First-principles data

With GGA-PBEsol, we obtain for AlV₂C in P6₃/mmc (MAX-phase structure under uniaxial tensile stress along [101̄0], lateral and shear stresses relaxed to zero) a true stress in tension at 15% strain of 29.3 GPa, a true stress in tension at 17.5% strain of 30.5 GPa, a true stress in tension at 20% strain of 31.3 GPa, a true stress in tension at 22.5% strain of 32.0 GPa, a true stress in tension at 25% strain of 32.2 GPa and a true stress in tension at 27.5% strain of 32.2 GPa. Calculations on Co in Fm3̄m (stretched along [100], otherwise unconstrained) with RPBE (remark: past the first instability in PBEsol) yield a true stress in tension at 30% strain of 32.0 GPa, a true stress in tension at 32.5% strain of 32.1 GPa, a true stress in tension at 35% strain of 32.3 GPa, a true stress in tension at 37.5% strain of 32.6 GPa, a true stress in tension at 40% strain of 32.6 GPa and a true stress in tension at 42.5% strain of 32.5 GPa. Calculations on ZrB₂ in P6/mmm (AlB₂-type phase, stretched in the [0001] direction under uniaxial stress conditions) with RPBE yield a true stress in tension at 30% strain of 51.3 GPa, a true stress in tension at 32.5% strain of 51.2 GPa, a true stress in tension at 35% strain of 50.7 GPa and a true stress in tension at 37.5% strain of 49.8 GPa. With r2SCAN+rVV10, we obtain for SnO in P4/nmm (litharge structure, in tension along [001], other stresses relaxed) a true stress in tension at 13.8% strain of 1.98 GPa, a true stress in tension at 15% strain of 1.97 GPa, a true stress in tension at 17.5% strain of 1.96 GPa and a true stress in tension at 20% strain of 1.92 GPa. With GGA-PBEsol, we obtain for HfB2 in P6/mmm (AlB2-type structure, in tension along [2-1-10], other stresses relaxed) (remark: past the first instability in r2SCAN) a true stress in tension at 12.5% strain of 50.3 GPa, a true stress in tension at 15% strain of 55.8 GPa, a true stress in tension at 17.5% strain of 59.8 GPa, a true stress in tension at 20% strain of 62.8 GPa, a true stress in tension at 22.5% strain of 64.5 GPa and a true stress in tension at 25% strain of 65.0 GPa. Calculations on CoFe in Pm-3m (in tension along [111], other stresses relaxed) with GGA-PBEsol yield a true stress in tension at 1% strain of 3.40 GPa, a true stress in tension at 2.5% strain of 7.98 GPa, a true stress in tension at 5% strain of 14.3 GPa, a true stress in tension at 7.5% strain of 19.2 GPa, a true stress in tension at 10% strain of 22.7 GPa and a true stress in tension at 12.5% strain of 25.4 GPa. With r²SCAN, we obtain for BAs in F4̄3m (relaxed [100] tensile loading at a fixed hydrostatic pressure of −2 GPa, stress and strain measured from equilibrium at that pressure) a true stress in tension at 15% strain of 34.5 GPa, a true stress in tension at 17.5% strain of 38.8 GPa, a true stress in tension at 20% strain of 42.4 GPa, a true stress in tension at 22.5% strain of 45.2 GPa, a true stress in tension at 25% strain of 47.2 GPa and a true stress in tension at 27.5% strain of 48.5 GPa. Calculations on RuSi in Pm3̄m (under uniaxial strain perpendicular to (110), in-plane lattice parameters fixed) with GGA-PBEsol yield a true stress in tension at 1.2% strain of 4.75 GPa, a true stress in tension at 3% strain of 11.3 GPa and a true stress in tension at 6% strain of 20.3 GPa.